Calculated properties

hexagonal cobalt (Co) (P6₃/mmc), in shear on (10-10) along [0001], other stresses relaxed; DFT-PBEsol; shear modulus (at small strain): 113 GPa
m-HfO₂(010) between Mo(110) electrodes, Mo atom (bonded to 2 O at 2.16 to 2.27 Å and 9 Mo at 2.66 to 3.24 Å; bonded to the added O; in the electrode's outer plane) at interstitial O (1.5 Å outside the electrode's outer plane) in a stack; r2SCAN ΔSCF (remark: atoms' shifts narrowly missed their lab check; one small model of the interface); core-level Mo 3d binding-energy shift (relative to the same atom without the defect): 0.22 eV
Hf₀.₅Zr₀.₅O₂:La,Cl (P21/c monoclinic) with 6.25% cation-site La and 3.12% anion-site Cl, stress-free, one quasi-random Hf15Zr15La2O62Cl2 cell; DFT-PBEsol (remark: not checked against measurements); mean optical permittivity: 5.20
aqueous reaction of HCl with TaO(OH)₂-NHTaO(OH)₂ (a model cluster for the oxidised surface of tantalum nitride) that breaks the Ta–N bond, 3 further explicit waters, etchant at 1 mol/L, its parts already together, a path on which the metal first binds the new group; ωB97M-V/C-PCM//B3LYP-D4 (remark: this method missed its lab check; includes the metal's uptake of water; the metal may hold too few waters; forms with a further bridge, which can be much lower, were left out); Gibbs energy of the reactant complex relative to the separated reactants (25 °C): -149.5 kJ/mol; Gibbs energy of the first transition state relative to the separated reactants (Ta-Cl forms, 25 °C): -151.3 kJ/mol; Gibbs energy of the intermediate relative to the separated reactants (with the bond whole and a new group other than water on the metal, 25 °C): -181.1 kJ/mol; Gibbs energy of the second transition state relative to the separated reactants (Ta-N breaks and H transfer, 25 °C): -123.9 kJ/mol; Gibbs energy of the product complex relative to the separated reactants (25 °C): -227.5 kJ/mol
amorphous In-Ga oxide (In:Ga = 3:1), O atom (bonded to 2 In and 1 Ga at 1.82 to 2.08 Å), defect-free, quenched sample 7; HSE06 on r2SCAN geometries (remark: such values missed their lab check; a learned potential made the glass); quadrupole coupling C_Q of ¹⁷O: 5.92 MHz
one gold atom adsorbed on a 1T-phase PtSe₂ monolayer; HSE06+D3(BJ)//r2SCAN+rVV10 (remark: the same calculation in r2SCAN+rVV10 missed its lab check on metal adatoms; the program warned about an electronic state; may depend on the cell and k-mesh); adsorption energy from the free atom (negative if bound): -1.388 eV
tetragonal copper dialuminide (CuAl₂) (I4/mcm), randomly placed Ni atoms on Cu sites, 24.8 per 100 lattice sites, or 74% of the Cu sites; r2SCAN on PBEsol geometries; rough share of the projected density of states at the Fermi level (on Cu): 10 %; rough share of the projected density of states at the Fermi level (on Al): 35 %; rough share of the projected density of states at the Fermi level (on Ni): 56 %
TMCS adsorbed on a bare ZrN(100) surface, coverage 0.73 per nm², reacted: split into SiC3H9 (on Zr) and Cl (on Zr), 1 Si-Cl bond opened; r2SCAN+rVV10 (remark: this method missed its lab check; other products may be lower); reactive adsorption energy from the gas (negative if exothermic): -2.19 eV
amorphous Ga-Zn mixed oxide with a molar Ga-to-Zn ratio of 2:1, O atom (bonded to 3 Ga and 1 Zn; to 2 Ga and 1 Zn without the defect; 3.06 Å from the defect) at an O vacancy with one H 3.0 Å away (charge -1; as H on metal; the missing O was bonded to 2 Ga and 2 Zn; the metals nearest to the vacant site are Ga at 1.1 Å, Ga at 1.7 Å, Zn at 2.5 Å, Ga at 3.2 Å and Zn at 3.4 Å); HSE06 on r2SCAN geometries (remark: such values missed their lab check; a learned potential made the glass; metals trap two of the electrons; includes a lasting rearrangement of the glass); quadrupole coupling C_Q of ¹⁷O: -2.61 MHz
SiH3N(CH3)2 adsorbed on Si-terminated MnP-type RhSi(011) (axes b < a < c) precovered with 3.8 N(CH3)2 per nm², 1.58 nm² cell; r2SCAN+rVV10//rev-vdW-DF2 (remark: the same calculation in rev-vdW-DF2 missed its lab check on clean surfaces; an adsorbed state may be short-lived; it may split as it lands; it binds differently on the clean surface); change in adsorption energy from the clean surface (positive if weaker): 1.57 eV
Si (Fd-3m), cleavage through a sheet of interstitial Ni in the (111) plane, 1.95 Ni per nm² or 1 per 4 primitive cells of the plane, neutral cell, cut between atomic planes 2.36 Å apart; DFT-r2SCAN; traction (at a rigid opening of 0.25 Å): 16.3 GPa; traction (at a rigid opening of 0.45 Å): 20.0 GPa; traction (at a rigid opening of 0.56 Å): 20.5 GPa; traction (at a rigid opening of 0.65 Å): 20.2 GPa; traction (at a rigid opening of 0.9 Å): 18.7 GPa; traction (at a rigid opening of 2.2 Å): 4.48 GPa
RuSi (Pm-3m), Nb migration by the vacancy mechanism, on Ru's site, paired with a vacancy of Ru; DFT-r2SCAN; Bader charge of Nb (in the lowest state): 0.70 e; magnetic moment of Nb (in the lowest state): 0 μB; relaxation volume (in the lowest state): 0.1 Å³; shortest Nb-Si distance (in the lowest state): 2.55 Å; shortest Nb-Ru distance (in the lowest state): 2.96 Å
β-Si3N4 (P63/m), Ir on Si's site, charge +1; DFT-r2SCAN; on-site force constant of Ir (softest direction): 19.7 eV/Å²; on-site force constant of Ir (intermediate direction): 38.3 eV/Å²; on-site force constant of Ir (stiffest direction): 51.4 eV/Å²
Cu in place of one Al atom in the top plane of the Al-terminated NiAl(100) surface; rev-vdW-DF2 (remark: this method missed its lab check on pure metals; the clean slab may be magnetic); substitution energy (Cu taken from solid Cu, Al returned to solid Al): 0.23 eV
a Si vacancy near the interface of Al2O3 on Si(001), 8.6 Å into the Si from interface 2, the lower (001) face of Si against Al2O3, at a site bonded to 4 Si; DFT-HSE06 (remark: one site in one model; a nearby site is lower; a lower state of another sort isn't counted; not converged with the cell's size; this method missed its lab check; includes rebonding); vertical level above valence band of Si (charge -1 to -2): 1.41 eV; relaxation energy after the vertical transition (charge -1 to -2): 0.51 eV; mass-weighted displacement ΔQ between the charge states (-1/-2): 7.7 amu^½ Å
amorphous multicomponent oxide with In, Ga and Zn cations in a mole ratio of 2:3:1, In atom (bonded to 4 O and 1 H; to 4 O without the defect; 1.87 Å from the defect) at an O vacancy holding two H (charge +2; as one H on metal and a hydroxyl; the missing O was bonded to 2 In and 1 Ga; nearest metals Ga at 1.8 Å, In at 2.1 Å, In at 2.5 Å, Ga at 2.9 Å and Zn at 3.1 Å); DFT-r2SCAN (remark: not checked against measurements; a learned potential made the glass; without the cell's charged background, about 0.2 eV higher per unit of positive charge; with the core hole its sign may differ); initial-state In 1s binding-energy shift (relative to its element's mean in the defect-free film): 0.93 eV; initial-state In 1s binding-energy shift (relative to the same atom without the defect): 0.95 eV
hexagonal titanium silicon carbide (Ti₃SiC₂) (P6₃/mmc), migration of the Li interstitial; PBEsol on r2SCAN geometries (remark: not checked against measurements); migration barrier (within the (001) plane): 0.35 eV; upper bound on the migration barrier (in all three dimensions): 4.24 eV; solution energy at the highest saddle (against bulk Li): 1.67 eV
pristine tungsten (110) substrate, C atom (in C8H21N2Si; bonded to 3 H and C; one of 3 alike) of reacted SiH2(NEt2)2 (split into C8H21N2Si (on W) and H (on W)), coverage 0.67 per nm²; r2SCAN ΔSCF on r2SCAN+rVV10 geometries (remark: not checked against measurements; other products may be lower; the hole is probably overscreened in this small cell; a charge-transfer final state, so the main line may lie higher); core-level C 1s binding-energy shift (relative to C bonded to 3 H and C in gaseous SiH2(NEt2)2, after adding the adsorbate-free surface's work function): 0.31 eV; final-state (screening) part of the C 1s shift (relative to C bonded to 3 H and C in gaseous SiH2(NEt2)2, after adding the adsorbate-free surface's work function): -1.08 eV
Al at the Mo(110)/TaN(0001) coincidence interface with N-terminated WC-type TaN, one solute atom per 1.05 nm², matched at 15:14 surface cells, rotated by 0.4°, TaN strained by 1.4% and -0.7%; RPBE (remark: the same calculation in r2SCAN missed its lab check; an idealized interface, with no sites tried inside the TaN; the fracture surfaces are metastable); Rice-Wang change in the work of separation per solute atom (negative if embrittling) (solute on the Mo fracture surface): -0.85 eV
orthorhombic nickel monosilicide (NiSi) (Pnma), N at a vacancy of Ni near Ni on Si's site; DFT-r2SCAN (remark: not checked against measurements); formation energy relative to that of off-center N on Si's site: -0.21 eV
H migration toward the surface in a ferromagnetic Ni(111) slab, the most weakly bound atom of an adsorbed layer of 14.7 H atoms/nm² (7 per cell), with the others left on the surface, from its most stable site 2.15 to 4.3 Å deep to that up to 2.15 Å deep, no tunneling; rev-vdW-DF2 + harmonic transition-state theory (remark: not checked against measurements); log10 of the rate constant in s⁻¹ (200 °C): 7.7; log10 of the rate constant in s⁻¹ (300 °C): 8.6; log10 of the rate constant in s⁻¹ (400 °C): 9.3
the reaction TiCpCl3* → TiCpCl2* + Cl* on Si/Ti-terminated C54-TiSi2(131) (axes a < b < c); RPBE//rev-vdW-DF2 (remark: this method puts whole depositions too far uphill); reaction energy (each species adsorbed separately): -1.76 eV
hydroxylated α-cristobalite SiO₂(101) (single silanols, 4.9 OH/nm²), band of the Si-O stretch of OH bonded to Si (mixed with the motion of the slab's own bonds; 2 modes per cell) at the reacting site before the step O-HfBr3* + NH3 → O-HfBr2(NH2)* + HBr (earlier: HfBr4 binds at O-H and loses Br as HBr), 1.6 nm² cell; rev-vdW-DF2 (remark: such values missed their lab check in r2SCAN+rVV10); harmonic wavenumber (intensity-weighted mean): 952 cm-1
HfO₂:(Sc,W) in the polar Pca2₁ phase, on 6.25% and 3.12% of cation sites respectively, stress-free, one quasi-random Hf29Sc2WO64 cell, uniform polarization reversal through the tetragonal structure; DFT (LDA) (remark: the same calculation in r2SCAN+rVV10 missed its lab check; real films switch at far lower fields); intrinsic coercive field from the path's steepest slope (forward): 17.0 MV/cm; intrinsic coercive field from the path's steepest slope (backward): 17.6 MV/cm